compound & case & theory & remark & IAO atomic charge of gallium in the electronic ground state [e] \\
\hline
SiO$_2$ on InGaZnO$_4$ (both amorphous) & Ga atom (bonded to 4 O at 1.81 to 2.00 Å; 2.6 Å from the defect's centre; 4.6 Å into the amorphous InGaZnO4 from the interface) at a Ga vacancy with added 2 H (charge +1; 2.1 Å into the amorphous InGaZnO4 from the interface) in a stack & HSE06 & one small model of the interface; includes a wider rearrangement of the stack; an unsure alignment; atoms move off their sites & 1.12 \\
SiO$_2$-on-GaN heterostructure with (1-100) substrate orientation & Ga atom (bonded to 3 N at 1.93 to 1.96 Å; 1.9 Å from the defect's centre; 4.4 Å into the GaN from the interface) (the higher in binding energy of 2 such) at an N vacancy (charge +1; 3.4 Å into the GaN from the interface) in a stack & HSE06 & one small model of the interface & 0.65 \\